First-principles data

Task: estimate the DFT (r2SCAN) result for Pd14AlSn (P4/mmm) (remark: metallic, and in good metals electrons carry most of the heat).
Answer: bulk-to-shear modulus ratio 3.96, longitudinal elastic wave velocity (v_l) 4.62 km/s, transverse acoustic velocity 2.01 km/s, average speed of sound 2.27 km/s, Debye temperature θ_D 273 K and theoretical minimum κ_L 0.79 W/(m·K)

Q: What does DFT (r2SCAN) give for Sr2IrC (I-42d) (remark: metallic, and in good metals electrons carry most of the heat)?
A: The bulk-to-shear modulus ratio is 1.89, the longitudinal elastic wave velocity (v_l) is 3.94 km/s, the transverse acoustic velocity is 2.19 km/s, the average speed of sound is 2.44 km/s, the Debye temperature θ_D is 239 K and the theoretical minimum κ_L is 0.50 W/(m·K).

Task: estimate the DFT (r2SCAN) result for AuAlCr4S8 (F-43m).
Answer: bulk-to-shear modulus ratio 2.42, longitudinal elastic wave velocity (v_l) 5.80 km/s, transverse acoustic velocity 2.99 km/s, average speed of sound 3.35 km/s, Debye temperature θ_D 379 K and theoretical minimum κ_L 0.95 W/(m·K)

Task: estimate the DFT (r2SCAN) result for LaFe6Si6 (P6/mmm) (remark: metallic, and in good metals electrons carry most of the heat).
Answer: bulk-to-shear modulus ratio 1.77, longitudinal elastic wave velocity (v_l) 6.33 km/s, transverse acoustic velocity 3.59 km/s, average speed of sound 3.99 km/s, Debye temperature θ_D 498 K and theoretical minimum κ_L 1.3 W/(m·K)

Task: estimate the DFT (r2SCAN) result for BaLaAu4 (P6/mmm) (remark: metallic, and in good metals electrons carry most of the heat).
Answer: bulk-to-shear modulus ratio 4.55, longitudinal elastic wave velocity (v_l) 2.68 km/s, transverse acoustic velocity 1.10 km/s, average speed of sound 1.25 km/s, Debye temperature θ_D 125 K and theoretical minimum κ_L 0.31 W/(m·K)

Q: What does DFT (r2SCAN) give for Zr6AuBi (Pm-3) (remark: metallic, and in good metals electrons carry most of the heat)?
A: The bulk-to-shear modulus ratio is 1.87, the longitudinal elastic wave velocity (v_l) is 4.62 km/s, the transverse acoustic velocity is 2.58 km/s, the average speed of sound is 2.87 km/s, the Debye temperature θ_D is 306 K and the theoretical minimum κ_L is 0.69 W/(m·K).

Q: What does r2SCAN+rVV10 give for La4YSb5 (I4/m) (remark: metallic, and in good metals electrons carry most of the heat)?
A: The bulk-to-shear modulus ratio is 1.72, the longitudinal elastic wave velocity (v_l) is 4.11 km/s, the transverse acoustic velocity is 2.35 km/s, the average speed of sound is 2.62 km/s, the Debye temperature θ_D is 241 K and the theoretical minimum κ_L is 0.47 W/(m·K).

Q: What does DFT (r2SCAN) give for K2PtH6 (Fm-3m)?
A: The bulk-to-shear modulus ratio is 1.83, the longitudinal elastic wave velocity (v_l) is 3.02 km/s, the transverse acoustic velocity is 1.70 km/s, the average speed of sound is 1.89 km/s, the Debye temperature θ_D is 229 K and the theoretical minimum κ_L is 0.59 W/(m·K).

Q: What does r2SCAN+rVV10 give for orthorhombic BiSbSe3 (Pnma)?
A: The bulk-to-shear modulus ratio is 1.95, the longitudinal elastic wave velocity (v_l) is 2.74 km/s, the transverse acoustic velocity is 1.51 km/s, the average speed of sound is 1.69 km/s, the Debye temperature θ_D is 165 K and the theoretical minimum κ_L is 0.35 W/(m·K).

Q: What does DFT (r2SCAN) give for MgIrSn (F-43m) (remark: metallic, and in good metals electrons carry most of the heat)?
A: The bulk-to-shear modulus ratio is 3.05, the longitudinal elastic wave velocity (v_l) is 4.24 km/s, the transverse acoustic velocity is 2.03 km/s, the average speed of sound is 2.28 km/s, the Debye temperature θ_D is 249 K and the theoretical minimum κ_L is 0.62 W/(m·K).

Q: What does DFT (r2SCAN) give for Tl3HfF7 (R3m)?
A: The bulk-to-shear modulus ratio is 3.33, the longitudinal elastic wave velocity (v_l) is 2.46 km/s, the transverse acoustic velocity is 1.14 km/s, the average speed of sound is 1.28 km/s, the Debye temperature θ_D is 143 K and the theoretical minimum κ_L is 0.37 W/(m·K).

Q: What does r2SCAN+U give for MgNiCo2O6 (P-1)?
A: The bulk-to-shear modulus ratio is 1.46, the longitudinal elastic wave velocity (v_l) is 6.56 km/s, the transverse acoustic velocity is 3.93 km/s, the average speed of sound is 4.34 km/s, the Debye temperature θ_D is 597 K and the theoretical minimum κ_L is 1.7 W/(m·K).

Q: What does DFT (r2SCAN) give for LaY2Ni2B2N3 (I4/mmm) (remark: metallic, and in good metals electrons carry most of the heat)?
A: The bulk-to-shear modulus ratio is 1.82, the longitudinal elastic wave velocity (v_l) is 6.76 km/s, the transverse acoustic velocity is 3.81 km/s, the average speed of sound is 4.24 km/s, the Debye temperature θ_D is 539 K and the theoretical minimum κ_L is 1.5 W/(m·K).

Q: What does DFT (r2SCAN) give for Pd5Ge (Cmmm) (remark: metallic, and in good metals electrons carry most of the heat)?
A: The bulk-to-shear modulus ratio is 5.27, the longitudinal elastic wave velocity (v_l) is 4.43 km/s, the transverse acoustic velocity is 1.72 km/s, the average speed of sound is 1.95 km/s, the Debye temperature θ_D is 237 K and the theoretical minimum κ_L is 0.73 W/(m·K).

Q: What does DFT (r2SCAN) give for Hf2MnAg (P4/mmm) (remark: metallic, and in good metals electrons carry most of the heat)?
A: The bulk-to-shear modulus ratio is 2.82, the longitudinal elastic wave velocity (v_l) is 4.08 km/s, the transverse acoustic velocity is 2.00 km/s, the average speed of sound is 2.25 km/s, the Debye temperature θ_D is 257 K and the theoretical minimum κ_L is 0.66 W/(m·K).

Task: estimate the DFT (r2SCAN) result for ZrSiAs2 (Pm) (remark: metallic, and in good metals electrons carry most of the heat).
Answer: bulk-to-shear modulus ratio 1.39, longitudinal elastic wave velocity (v_l) 5.94 km/s, transverse acoustic velocity 3.60 km/s, average speed of sound 3.98 km/s, Debye temperature θ_D 447 K and theoretical minimum κ_L 1.0 W/(m·K)

Task: estimate the DFT (r2SCAN) result for ordered W0.5Mo0.5Ni3 (Pmm2) (remark: metallic, and in good metals electrons carry most of the heat).
Answer: bulk-to-shear modulus ratio 2.57, longitudinal elastic wave velocity (v_l) 5.95 km/s, transverse acoustic velocity 3.01 km/s, average speed of sound 3.37 km/s, Debye temperature θ_D 444 K and theoretical minimum κ_L 1.3 W/(m·K)

Task: estimate the r2SCAN+rVV10 result for Ag2As2Se5 (C2/m) (remark: metallic, and in good metals electrons carry most of the heat).
Answer: bulk-to-shear modulus ratio 2.31, longitudinal elastic wave velocity (v_l) 2.77 km/s, transverse acoustic velocity 1.45 km/s, average speed of sound 1.62 km/s, Debye temperature θ_D 164 K and theoretical minimum κ_L 0.36 W/(m·K)

Q: What does DFT (r2SCAN) give for Ba3Y2H2O5 (Imm2)?
A: The bulk-to-shear modulus ratio is 2.01, the longitudinal elastic wave velocity (v_l) is 4.71 km/s, the transverse acoustic velocity is 2.57 km/s, the average speed of sound is 2.87 km/s, the Debye temperature θ_D is 323 K and the theoretical minimum κ_L is 0.78 W/(m·K).

Q: What does DFT (r2SCAN) give for BaCaCuF7 (P2_1/c)?
A: The bulk-to-shear modulus ratio is 2.43, the longitudinal elastic wave velocity (v_l) is 4.55 km/s, the transverse acoustic velocity is 2.35 km/s, the average speed of sound is 2.63 km/s, the Debye temperature θ_D is 325 K and the theoretical minimum κ_L is 0.89 W/(m·K).

Task: estimate the DFT (r2SCAN) result for MgPd5In4 (P4/mmm) (remark: metallic, and in good metals electrons carry most of the heat).
Answer: bulk-to-shear modulus ratio 3.65, longitudinal elastic wave velocity (v_l) 4.19 km/s, transverse acoustic velocity 1.88 km/s, average speed of sound 2.12 km/s, Debye temperature θ_D 244 K and theoretical minimum κ_L 0.66 W/(m·K)

Task: estimate the DFT (r2SCAN) result for Na2PdP2O7 (C2/c).
Answer: bulk-to-shear modulus ratio 1.82, longitudinal elastic wave velocity (v_l) 4.88 km/s, transverse acoustic velocity 2.75 km/s, average speed of sound 3.06 km/s, Debye temperature θ_D 388 K and theoretical minimum κ_L 1.0 W/(m·K)

Q: What does DFT (r2SCAN) give for MgCo3Ru3P4 (P-6m2) (remark: metallic, and in good metals electrons carry most of the heat)?
A: The bulk-to-shear modulus ratio is 2.34, the longitudinal elastic wave velocity (v_l) is 6.54 km/s, the transverse acoustic velocity is 3.42 km/s, the average speed of sound is 3.82 km/s, the Debye temperature θ_D is 491 K and the theoretical minimum κ_L is 1.4 W/(m·K).

Q: What does DFT (r2SCAN) give for Tl2Ca3O6 (Pbam)?
A: The bulk-to-shear modulus ratio is 2.28, the longitudinal elastic wave velocity (v_l) is 5.16 km/s, the transverse acoustic velocity is 2.71 km/s, the average speed of sound is 3.03 km/s, the Debye temperature θ_D is 374 K and the theoretical minimum κ_L is 1.0 W/(m·K).

Q: What does DFT (r2SCAN) give for KSr(BH4)3 (Pna2_1)?
A: The bulk-to-shear modulus ratio is 1.79, the longitudinal elastic wave velocity (v_l) is 4.03 km/s, the transverse acoustic velocity is 2.28 km/s, the average speed of sound is 2.54 km/s, the Debye temperature θ_D is 341 K and the theoretical minimum κ_L is 0.98 W/(m·K).

Task: estimate the DFT (r2SCAN) result for ZnRu2O6 (P321).
Answer: bulk-to-shear modulus ratio 2.05, longitudinal elastic wave velocity (v_l) 7.53 km/s, transverse acoustic velocity 4.10 km/s, average speed of sound 4.57 km/s, Debye temperature θ_D 627 K and theoretical minimum κ_L 1.9 W/(m·K)

Task: estimate the DFT (r2SCAN) result for GdCu5 (F-43m) (remark: metallic, and in good metals electrons carry most of the heat).
Answer: bulk-to-shear modulus ratio 3.38, longitudinal elastic wave velocity (v_l) 4.27 km/s, transverse acoustic velocity 1.97 km/s, average speed of sound 2.22 km/s, Debye temperature θ_D 272 K and theoretical minimum κ_L 0.77 W/(m·K)

Q: What does r2SCAN+rVV10 give for C10H14B2Cl4N2O4Pt (P-1)?
A: The bulk-to-shear modulus ratio is 2.84, the longitudinal elastic wave velocity (v_l) is 3.27 km/s, the transverse acoustic velocity is 1.60 km/s, the average speed of sound is 1.80 km/s, the Debye temperature θ_D is 240 K and the theoretical minimum κ_L is 0.72 W/(m·K).

Task: estimate the DFT (r2SCAN) result for ZrRu5Al4 (P4/mmm) (remark: metallic, and in good metals electrons carry most of the heat).
Answer: bulk-to-shear modulus ratio 2.15, longitudinal elastic wave velocity (v_l) 6.41 km/s, transverse acoustic velocity 3.43 km/s, average speed of sound 3.84 km/s, Debye temperature θ_D 473 K and theoretical minimum κ_L 1.3 W/(m·K)

Task: estimate the r2SCAN+rVV10 result for Ba3Sb (Pnma) (remark: metallic, and in good metals electrons carry most of the heat).
Answer: bulk-to-shear modulus ratio 1.63, longitudinal elastic wave velocity (v_l) 2.53 km/s, transverse acoustic velocity 1.47 km/s, average speed of sound 1.63 km/s, Debye temperature θ_D 133 K and theoretical minimum κ_L 0.23 W/(m·K)

Task: estimate the DFT (r2SCAN) result for Gd3Ga5O12 garnet.
Answer: bulk-to-shear modulus ratio 2.01, longitudinal elastic wave velocity (v_l) 6.38 km/s, transverse acoustic velocity 3.49 km/s, average speed of sound 3.89 km/s, Debye temperature θ_D 508 K and theoretical minimum κ_L 1.4 W/(m·K)
Experimentally, it has a longitudinal speed of sound of 6.393 km/s (garnet, single crystal, 298 K, Hill average of single-crystal constants, adiabatic, ultrasonic pulse), a transverse speed of sound of 3.529 km/s (garnet, single crystal, 298 K, Hill average of single-crystal constants, adiabatic, ultrasonic pulse) and a Debye temperature of 512 K (garnet, single crystal, from elastic constants, from measured elastic constants, Brillouin scattering).

Task: estimate the r2SCAN+rVV10 result for BiSe2 (C2/m).
Answer: bulk-to-shear modulus ratio 2.02, longitudinal elastic wave velocity (v_l) 2.68 km/s, transverse acoustic velocity 1.46 km/s, average speed of sound 1.63 km/s, Debye temperature θ_D 160 K and theoretical minimum κ_L 0.34 W/(m·K)